DFT results

* Ni₂Ir₂Pt (001) (space group No. 139), no spin: DFT (PBEsol) E_surf 2.35 J m-2
* Zr₄BeB₇ (111) (space group No. 35): DFT (r2SCAN) E_surf 3.32 J m-2
* HfPt₂ (210) (space group No. 225): DFT (r2SCAN) (remark: perhaps lowered by a distortion) E_surf 1.08 J m-2
* ordered Cs₂Hg₀.₅Cd₀.₅Sn (131̄) (space group No. 12): r²SCAN+rVV10 (remark: perhaps lowered by a distortion) E_surf 0.39 J m-2
* Ca₉In₃O₂ (0001) (space group No. 164): DFT (r2SCAN) E_surf 0.75 J m-2
* Heusler Ni₂NbAl (111), no spin: DFT (r2SCAN) E_surf 2.22 J m-2
* gallium(II) sulfide (0001) (space group No. 160): r²SCAN+rVV10 E_surf 0.13 J m-2
* Sc₄ZrP₅ (101̄1) (space group No. 194): DFT (r2SCAN) E_surf 2.17 J m-2
* Y₂TcRuBeB₃ (010) (space group No. 7): DFT (r2SCAN) E_surf 2.20 J m-2
* germanium dioxide (100) (space group No. 10): DFT (r2SCAN) E_surf 0.99 J m-2
* PaCoGe (space group P63mc), (11-20) surface, no spin: DFT (r2SCAN) E_surf 1.73 J m-2
* bismuth pyrotitanate (312̄) (space group No. 9): DFT (r2SCAN) E_surf 0.79 J m-2
* Ge₃As₄ (101) (space group No. 121): DFT (r2SCAN) E_surf 0.66 J m-2
* tantalum monoxide (111) (space group No. 221): DFT (r2SCAN) E_surf 2.41 J m-2
* (Se₆)(Te₃Se₃) (space group No. 146), (415̄0) slab: r²SCAN+rVV10 E_surf 0.29 J m-2
* MgGa₂GeN₄ (130) (space group No. 36): DFT (r2SCAN) E_surf 1.78 J m-2